Simulation summary

Calculations on CuAl2PN4 (Pc) with AFQMC on cohesion (against r²SCAN) yield a correction by AFQMC to the cohesive energy of 0.02 eV per atom.
Calculations on MoMgLiN₃ (Cc) with AFQMC on cohesion (against r²SCAN) yield a correction by AFQMC to the cohesive energy of 0.07 eV per atom.
Calculations on Be₄Mg₃As₄Se (R3̄m) with AFQMC on cohesion (against r²SCAN+rVV10) yield a correction by AFQMC to the cohesive energy of -0.21 eV per atom.
With AFQMC on cohesion (against r²SCAN), we obtain for cubic calcium titanate a correction by AFQMC to the cohesive energy of -0.14 eV per atom.
Calculations on B₂CO (Pmn2₁) with AFQMC on cohesion (against r²SCAN) yield a correction by AFQMC to the cohesive energy of -0.10 eV per atom.
Calculations on Li4SeO5 (I4/m) with AFQMC on cohesion (against r²SCAN) yield a correction by AFQMC to the cohesive energy of 0.03 eV per atom.
Calculations on cubic BaZrO3 (Pm-3m) with AFQMC on cohesion (against r²SCAN) yield a correction by AFQMC to the cohesive energy of 0.04 eV per atom.
Calculations on Cs₂S (cesium sulfide) (Fm3̄m) with AFQMC on cohesion (against r²SCAN) yield a correction by AFQMC to the cohesive energy of 0.07 eV per atom.
Calculations on GaMg₃N₃ (P2/m) with AFQMC on cohesion (against r²SCAN) yield a correction by AFQMC to the cohesive energy of -0.02 eV per atom.
With AFQMC on cohesion (against r²SCAN), we obtain for B₄C (boron carbide) (Cm) a correction by AFQMC to the cohesive energy of -0.17 eV per atom.
Calculations on Y2Zr2O7 (P-1) with AFQMC on cohesion (against r²SCAN) yield a correction by AFQMC to the cohesive energy of 0.07 eV per atom.
Calculations on GeBO₃ (Cm) with AFQMC on cohesion (against r²SCAN) yield a correction by AFQMC to the cohesive energy of -0.03 eV per atom.